Calculated properties

With ωB97M-V//r2SCAN+rVV10, we obtain for SiH2(NEt2)2 adsorbed on hydroxylated monoclinic HfO2(-111), with 2.3 terminal OH, 2.3 bridging OH and 2.3 H2O per nm² (adsorbed as the whole molecule, 0.57 per square nanometre) (remark: not checked against measurements) an adsorption energy, negative when adsorption is favourable of -1.13 eV.
With ωB97M-V//r2SCAN+rVV10, we obtain for HBr adsorbed on β-Si3N4(0001) with 6.0 F and 6.0 NH per nm² (coverage 0.67 per nm², intact) (remark: not checked against measurements) an adsorption energy, negative when adsorption is favourable of -0.26 eV.
Calculations on SiH$_4$ adsorbed on α-cristobalite SiO$_2$(101) with 4.9 Si-CH$_3$ per nm² (adsorbed as the whole molecule, 0.61 per square nanometre) with ωB97M-V//r2SCAN+rVV10 (remark: not checked against measurements) yield an adsorption energy, negative when adsorption is favourable of -0.20 eV.
With r2SCAN+rVV10//rev-vdW-DF2, we obtain for SiBr$_2$I$_2$ on the Si-terminated (110) surface of Mo$_3$Si (remark: the same calculation in rev-vdW-DF2 missed its lab check) a surface binding energy of the adsorbate, E$_b$ (negative if bound) of -2.24 eV and a ΔE$_f$ [HBr(g)/SiH$_4$(g)/HI(g)/H$_2$(g) reference] of -5.17 eV.
Calculations on InMe3 adsorbed on Si0.5Ge0.5(100)-(2×1), with one H on each dimer atom (adsorbed as the whole molecule, 0.82 per square nanometre) with ωB97M-V//r2SCAN+rVV10 (remark: not checked against measurements; one random arrangement of the alloy; at best metastable, as a reacted form is lower in r2SCAN+rVV10) yield an adsorption energy, negative when adsorption is favourable of -0.58 eV.
With rev-vdW-DF2, we obtain for TiI3 adsorbed on Si-terminated TiSi(210) (axes b < c < a) (remark: this method missed its lab check) a surface binding energy of the adsorbate, E$_b$ (negative if bound) of -3.79 eV and a reaction energy of formation from solid titanium, gaseous HI and gaseous H$_2$ of -6.18 eV.
With r2SCAN+rVV10//rev-vdW-DF2, we obtain for Al(CH$_2$CHCH$_2$)I$_2$ adsorbed on the Al/Ni-terminated NiAl(110) surface (remark: the same calculation in rev-vdW-DF2 missed its lab check; a bond is so stretched that an adsorbate may be little more than its pieces; some starts fell apart, so it may be short-lived) a surface binding energy of the adsorbate, E$_b$ (negative if bound) of -2.59 eV and a formation energy referenced to solid Al and gas-phase CH$_4$, HI and H$_2$ of -0.85 eV.
With rev-vdW-DF2//r2SCAN+rVV10, we obtain for pyrrole adsorbed on Si(100)-(2×1), with one OH and one H on each dimer, and every OH on the same side of the row (adsorbed as the whole molecule, 0.85 per square nanometre) (remark: not checked against measurements) an adsorption energy, negative when adsorption is favourable of -0.58 eV.
Calculations on WF6 adsorbed on amorphous Al2O3 with 7.2 OH per nm² (coverage 0.90 per nm², intact) with RPA@PBEsol//r2SCAN+rVV10 (remark: not checked against measurements; one small patch, and a learned potential made the glass; the surface is metastable, as it has a lower form; a bond of the surface opens) yield an adsorption energy, negative when adsorption is favourable of -1.09 eV.
Calculations on NH$_3$ adsorbed on the Mo(110) surface precovered with 3.6 × 10^14 Br atoms/cm² (supercell area of 1.12 nm²) with RPBE//rev-vdW-DF2 (remark: the same calculation in rev-vdW-DF2 missed its lab check on clean surfaces) yield a surface binding energy of the adsorbate, E$_b$ (negative if bound) of -0.54 eV and a weakening of adsorption relative to the clean surface (positive if weaker) of 0.12 eV.
With r2SCAN+rVV10, we obtain for adsorbed pyridine on the bare Cu(111) surface (adsorbed as the whole molecule, 1.14 per square nanometre) (remark: this method missed its lab check) an adsorption energy, negative when adsorption is favourable of -0.98 eV.
With RPBE//rev-vdW-DF2, we obtain for AlCl* on Rh(111) (remark: the same calculation in rev-vdW-DF2 missed its lab check) a surface binding energy of the adsorbate, E$_b$ (negative if bound) of -2.87 eV and a reaction energy of formation from solid aluminum, gaseous HCl and gaseous H$_2$ of -2.53 eV.
Calculations on AlCl2F adsorbed on the Al/Co termination of CoAl(110) with optB88-vdW//rev-vdW-DF2 (remark: the same calculation in rev-vdW-DF2 missed its lab check; some starts fell apart, so it may be short-lived) yield a surface binding energy of the adsorbate, E$_b$ (negative if bound) of -2.05 eV and a formation energy referenced to solid Al and gas-phase HCl, HF and H$_2$ of -5.60 eV.
Calculations on atomic F on H-precovered Ir(211) (5.5 H/nm²) (supercell area of 1.09 nm²) with rev-vdW-DF2 (remark: this method missed its lab check on clean surfaces) yield a surface binding energy of the adsorbate, E$_b$ (negative if bound) of -3.67 eV and a weakening of adsorption relative to the clean surface (positive if weaker) of 0.59 eV.
Calculations on Ru(CH2CHCHCH2)(CO)3 adsorbed on Ru(0001) with r2SCAN+rVV10//rev-vdW-DF2 (remark: the same calculation in rev-vdW-DF2 missed its lab check) yield a surface binding energy of the adsorbate, E$_b$ (negative if bound) of -4.88 eV and a formation energy referenced to solid Ru and gas-phase CH$_4$, H$_2$O and H$_2$ of 6.65 eV.